{"compound": "zinc-blende BP", "space_group": "F-43m", "system": "F on P's site, charge +1, 1 unpaired electron, F relaxed off the site", "method": "PBEsol", "remark": "from a small supercell, whose images affect the defect strongly", "minimum principal value of the onsite force-constant tensor Φ_ii of the fluorine atom [eV/Å²]": 2.9, "on-site force constant of F along the intermediate principal axis [eV/Å²]": 2.9, "maximum principal value of the onsite force-constant tensor Φ_ii of the fluorine atom [eV/Å²]": 16.5}
{"compound": "amorphous In-Ga-Zn-O (In:Ga:Zn = 3:1:2)", "system": "O atom (bonded to 4 Zn; 3.40 Å from the defect) at an O vacancy (charge +2; the missing O was bonded to 2 In and 2 Zn; nearest metals Zn at 2.1 Å, In at 2.4 Å, In at 2.5 Å, Zn at 2.5 Å and In at 3.2 Å)", "method": "r²SCAN", "remark": "such values missed their lab check; a learned potential made the glass", "¹⁷O C_Q [MHz]": -2.40, "quadrupolar asymmetry": 0.84}
{"compound": "bond-breaking step that turns adsorbed CH₂OH into adsorbed HCHO plus hydrogen adatom on Ni/Si-terminated NiSi(111)", "method": "optB88-vdW//rev-vdW-DF2", "remark": "the same calculation in rev-vdW-DF2 missed its lab check", "energy barrier for the surface reaction from the adsorbed initial state [eV]": 0.36}
{"compound": "free-standing defect-free h-BN monolayer with one Al adatom, at 2% biaxial tensile strain", "method": "rev-vdW-DF2 on r2SCAN+rVV10 geometries", "remark": "not checked against measurements", "barrier to cross the sheet from its landing position [eV]": 5.73}
{"compound": "substitutional nitrogen impurity (N_O) in amorphous In-Ga-Zn-O of composition In:Ga:Zn = 2:1:3", "system": "where the host O had one 1.89 Å bond to Zn and two bonds to In of 2.05 and 2.12 Å", "method": "DD-PBE0", "remark": "a learned potential made the glass; not checked against measurements, and a related check on crystals missed; one site in one model", "E_CBM - E(1+/1−) [eV]": 0.53, "E(1+/1−) - E_VBM [eV]": 2.28}
{"compound": "TiN", "space_group": "Fm3̄m", "system": "Ar bound to the N vacancy", "method": "r2SCAN+rVV10 on rescaled r2SCAN geometries", "remark": "not checked against measurements; the small cell strains the interstitial, raising its energy", "base-10 logarithm of the number of vacancies per host atom needed to bind half of the argon atoms at 100 °C": -90.1, "base-10 logarithm of the number of vacancies per host atom needed to bind half of the argon atoms at 400 °C": -49.5, "base-10 logarithm of the number of vacancies per host atom needed to bind half of the argon atoms at 800 °C": -30.7}
{"compound": "Si:ZrO₂, monoclinic P21/c, with Si on 6.25% of cation sites and uncompensated V_O on 3.12% of O sites", "system": "unstressed, disorder represented by a single Zr₃₀Si₂O₆₂ quasirandom cell", "method": "PBEsol", "remark": "not checked against measurements", "orientationally averaged static dielectric constant, clamped cell": 20.9, "mean high-frequency relative permittivity": 5.70, "lowest eigenvalue of the clamped static dielectric tensor": 17.2, "intermediate principal low-frequency dielectric constant at constant strain, ionic plus electronic": 20.5, "largest eigenvalue of the static dielectric tensor at fixed strain": 25.0}
{"compound": "Si", "system": "substitutional gallium complexed with interstitial hydrogen, charge-state-specific ground-state geometry", "method": "r²SCAN", "lowest eigenvalue of the elastic dipole tensor in charge state 0 (positive for lattice expansion) [eV]": 5.8, "middle principal value of the elastic dipole tensor P_ij at q = 0 (positive = expands the crystal) [eV]": 6.0, "largest principal value of the elastic dipole tensor in charge state 0 (positive for lattice expansion) [eV]": 8.9}
{"compound": "CH₂NH(ads) → CHNH(ads) + H(ads) on the Ru(101̄1) surface", "method": "RPBE//rev-vdW-DF2", "remark": "not checked against measurements", "ΔE_rxn (species adsorbed separately) [eV]": -0.49}
{"compound": "a-HfO₂ with an areal fluorine density of 6.7×10¹⁴ cm⁻²", "system": "reaction Hf* + 4 F* + 2 HCl(g) → Hf vacancy + HfF2Cl2(g) + 2 HF(g) at a top Hf atom (originally bonded to 5 F and 1 O), 1.19 nm² slab cell", "method": "RPBE//r2SCAN+rVV10", "remark": "r2SCAN+rVV10 missed its lab check on which materials etch; one patch of a glass that a learned potential made; the surface is metastable, as it has a lower form", "net reaction energy per atom removed [eV]": 1.95}
{"compound": "gallium zinc oxide (amorphous, 1 Ga per 5 Zn)", "system": "O atom (of a hydroxyl; neighbours Zn at 1.93 Å (which has 4 O), Zn at 2.06 Å (4 O); H at 0.988 Å; 0.99 Å from the defect) at interstitial H (charge -1; as a hydroxyl; nearest metals Zn at 2.4 Å, Zn at 2.4 Å, Zn at 2.6 Å, Zn at 2.6 Å and Zn at 3.3 Å)", "method": "HSE06 on r2SCAN geometries", "remark": "such values missed their lab check; a learned potential made the glass; it may ionize in a larger cell; metals trap two of the electrons, and in HSE06 such forms are almost never as stable as charge +1; includes a lasting rearrangement of the glass", "¹⁷O C_Q [MHz]": -4.73, "quadrupolar asymmetry": 0.55}
{"compound": "amorphous InGaZnO4 of low density (5.53 g/cm³)", "system": "O atom (neighbours Zn at 1.95 Å (which has 4 O), Zn at 1.95 Å (4 O), Zn at 2.02 Å (4 O), Zn at 2.04 Å (4 O); 3.45 Å from the defect) at an O vacancy (charge 0; the missing O was bonded to 1 In, 1 Ga and 1 Zn; nearest metals Zn at 1.4 Å, Ga at 1.7 Å, In at 1.9 Å, Zn at 2.8 Å and Zn at 3.4 Å)", "method": "r2SCAN with a full core hole", "remark": "such values missed their lab check; a learned potential made the glass", "chemical shift of the O K absorption edge onset vs. the same atom with the defect absent [eV]": -0.12, "O K-edge absorption centroid shift relative to the same atom without the defect [eV]": 0.30}
{"compound": "LaPdPb", "space_group": "P-62m", "system": "r2SCAN structure", "method": "PBEsol", "ρλ along the a axis at constant λ [×10⁻¹⁶ Ω m²]": 55.7, "(ρ₀λ)_c, constant mean free path [×10⁻¹⁶ Ω m²]": 24.4, "resistivity times electron mean free path (same λ for all states, from the directional mean of the conductivity) [×10⁻¹⁶ Ω m²]": 39.0}
{"compound": "the gas-phase dissociative ionization e⁻ + GaMe2(OSiMe3) → GaMe2 + OSiMe3⁺ (rearranged) + 2 e⁻", "method": "ωB97M-V//ωB97X-D3(BJ)", "remark": "not checked against measurements", "thermochemical threshold E_th(0 K) [eV]": 10.78}
{"compound": "gaseous Ni(C2H4)", "system": "name: (ethylene)nickel", "method": "binary-encounter-Bethe (BEB) theory on Hartree-Fock orbitals with an ωB97M-V threshold", "remark": "not checked against measurements; its ionization threshold is unsure; Hartree-Fock's electronic state may differ from DFT's", "total electron-impact ionization cross section at 8 eV [Å²]": 0.163, "total electron-impact ionization cross section at 10 eV [Å²]": 0.446, "total electron-impact ionization cross section at 12 eV [Å²]": 0.858, "total electron-impact ionization cross section at 15 eV [Å²]": 1.74, "total electron-impact ionization cross section at 20 eV [Å²]": 3.31, "total electron-impact ionization cross section at 30 eV [Å²]": 5.72}
{"compound": "gas-phase dissociation Ge(OEt)⁺ → Ge⁺ + OEt", "method": "ωB97M-V//ωB97X-D3(BJ)", "remark": "not checked against measurements; a structure keeps a stray imaginary mode", "dissociation energy (T = 0 K) [eV]": 4.95}
{"compound": "isolated system of one neutral potassium atom and one neutral cobalt atom", "system": "lowest of the calculated electronic states", "method": "scalar-relativistic r2SCAN", "highest occupied orbital eigenvalue ε_H at 0.5 Å [eV]": -2.79, "highest occupied orbital eigenvalue ε_H at 0.6 Å [eV]": -4.32, "highest occupied orbital eigenvalue ε_H at 0.7 Å [eV]": -4.49, "highest occupied orbital eigenvalue ε_H at 0.8 Å [eV]": -5.09, "highest occupied orbital eigenvalue ε_H at 0.9 Å [eV]": -6.09, "highest occupied orbital eigenvalue ε_H at 1 Å [eV]": -6.35}
{"compound": "gaseous TiH⁻", "system": "triplet, anion of: titanium monohydride", "method": "ωB97X-D3(BJ)", "zero-point vibrational energy [eV]": 0.081, "harmonic wave number ν̃_harm [cm^-1]": 1304}
{"compound": "Hf single atom on divacancy-defective freestanding h-BN monolayer", "system": "in its adsorbed configuration", "method": "r2SCAN+rVV10", "remark": "this method missed its lab check", "normal distance to the central plane of the 2D layer [Å]": 1.14}
{"compound": "free-standing (010) slab of polar orthorhombic (Pca21) ZrO₂ with 6 cation layers", "system": "polar c axis, coverage of 2 HF per 27 Å² on each face", "method": "one-shot HSE06 on r2SCAN+rVV10 orbitals and geometries", "remark": "this method missed its lab check; sensitive to the arrangement of H; the k-mesh can miss a band edge", "ionisation energy from the bulk band edge (face with the higher vacuum level) [eV]": 8.03, "ionization energy from the bulk VBM at the surface with the lower vacuum level [eV]": 7.88}
{"compound": "Hf₀.₅Zr₀.₅O₂:La,Ga (P21/c monoclinic), La on 3.12% and Ga on 3.12% of cation sites, compensating vacancies on 1.56% of O sites", "system": "unstressed, disorder represented by a single Hf₁₅Zr₁₅LaGaO₆₃ quasirandom cell", "method": "HSE06", "remark": "not checked against measurements", "min(a_pc, b_pc, c_pc) [Å]": 5.144, "median of the three pseudocubic lattice parameters [Å]": 5.182, "longest pseudocubic lattice parameter [Å]": 5.327}
{"compound": "amorphous In-Ga-Zn oxide (In:Ga:Zn = 1:4:1)", "system": "O atom (bonded to 3 Ga; 3.08 Å from the defect) at interstitial H (charge -1; as a hydroxyl; nearest metals Ga at 2.4 Å, Ga at 2.5 Å, Ga at 2.9 Å, In at 3.1 Å and Ga at 3.3 Å)", "method": "r²SCAN", "remark": "not checked against measurements; a learned potential made the glass; metals trap two of the electrons, and in HSE06 such forms are almost never as stable as charge +1; without the cell's charged background, about 0.2 eV higher per unit of positive charge; with the core hole its sign may differ", "O 1s XPS binding energy shift (initial-state approximation) referenced to the mean of all O sites in the defect-free film [eV]": -0.43, "initial-state contribution to the O 1s binding energy shift, referenced to the same atom with no defect present [eV]": 0.11}
{"compound": "polar Pca2₁ ZrO₂ containing Zn on 6.25% of cation sites together with compensating O-site vacancies on 3.12% of O sites", "system": "all stresses relaxed to zero, one SQS model Zr₃₀Zn₂O₆₂, homogeneous (not domain-wall) switching with polar and spacer layers swapped", "method": "HSE06 on r2SCAN+rVV10 geometries", "remark": "not checked against measurements", "transition-state energy for polarization switching, relative to the initial polar state [meV per formula unit]": 26.4}
{"compound": "gas-phase reaction SiI3OCH(CH2N(CH3)2)(CH3) → CH3N(CH3)CH2CHCH2 + SiI3OH", "method": "optB88-vdW//PBE0-D3(BJ)", "remark": "not checked against measurements", "enthalpy of reaction at 298 K [kJ/mol]": 77.5}
{"compound": "TiSi₂", "space_group": "Cmcm", "system": "Oᵢ diffusion", "method": "r2SCAN+rVV10 on rescaled r2SCAN geometries", "remark": "not checked against measurements; reaching this path from the most stable site may cost more", "classical (010) in-plane migration barrier (no ZPE) [eV]": 0.76, "activation energy for migration in the (010) plane including r2SCAN zero-point energy [eV]": 0.74}
{"compound": "water attack facilitated by H₃PO₄(aq) on the SiN_x model cluster Si(NH₂)₂F-NH₂ with rupture of the Si–N bond", "system": "3 additional explicit waters, etchant concentration 1 mol/L, associative mechanism, alternative to the lowest-energy path located", "method": "r2SCAN-D4/SMD//B3LYP-D4", "remark": "this method missed its lab check; ωB97M-V's Si-N barriers are far below those from measured etch rates", "ΔG‡ at 25 °C (maximum rise in G from the reactants or any prior minimum) [kJ/mol]": 98.5}
{"compound": "amorphous In-Ga-Zn oxide (In:Ga:Zn = 3:2:1)", "system": "In atom (bonded to 5 O at 2.08 to 2.19 Å), defect-free, quenched sample 1", "method": "HSE06 on r2SCAN geometries", "remark": "such values missed their lab check, which had only other elements; a learned potential made the glass", "QCC C_Q for In-115 [MHz]": 198}
{"compound": "P/Cu(111) (single adatom)", "method": "transition-state theory on RPBE with r2SCAN+rVV10's prefactor", "remark": "the same calculation in r2SCAN+rVV10 missed its lab check on barriers; only a scale, as the barrier is under 3 kT", "single-path hopping rate in the most favorable direction at 25 °C [s⁻¹]": 2.4e+11, "single-path hopping rate in the most favorable direction at 100 °C [s⁻¹]": 4.3e+11, "single-path hopping rate in the most favorable direction at 250 °C [s⁻¹]": 8.4e+11, "single-path hopping rate in the most favorable direction at 400 °C [s⁻¹]": 1.2e+12}
{"compound": "clean NiAl(110) slab", "system": "C atom (bonded to 2 H, C and Al; one of 2 alike) of intact adsorbed AlEt3, adsorbed at an areal density of 1.08/nm²", "method": "RPBE ΔSCF on r2SCAN+rVV10 geometries", "remark": "its lab check passed, but had no case like this", "E_B(C 1s) (E_F = 0, calibrated to one experimental line) [eV]": 282.97}
{"compound": "an isolated pair of neutral F and Ne atoms", "system": "lowest electronic state found, classical scattering by the repulsive part of the potential, by centre-of-mass energy", "method": "scalar-relativistic r2SCAN", "remark": "not checked against measurements", "transport cross-section σ_tr at E = 100 eV [Å²]": 1.62, "transport cross-section σ_tr at E = 300 eV [Å²]": 0.862, "transport cross-section σ_tr at E = 1000 eV [Å²]": 0.382, "transport cross-section σ_tr at E = 3000 eV [Å²]": 0.143}
{"compound": "zinc blende AlN with La on 25% of the cation sites", "system": "stress-free, one quasi-random Al36La12N48 cell", "method": "LDA", "remark": "not checked against measurements", "cell length a [Å]": 4.613}
{"compound": "La₁₁Ni₄In₉", "space_group": "Cmmm", "system": "r2SCAN-relaxed structure, c < a < b", "method": "HSE06", "Sharvin conductance per unit area through the (001) plane [×10¹⁵ S/m²]": 0.331, "Sharvin conductance per unit area through the (100) plane [×10¹⁵ S/m²]": 0.129, "Sharvin conductance per unit area through the (010) plane [×10¹⁵ S/m²]": 0.143, "Sharvin conductance per unit area through the (110) plane [×10¹⁵ S/m²]": 0.138, "Sharvin conductance per unit area through the (101) plane [×10¹⁵ S/m²]": 0.324, "Sharvin conductance per unit area through the (011) plane [×10¹⁵ S/m²]": 0.329}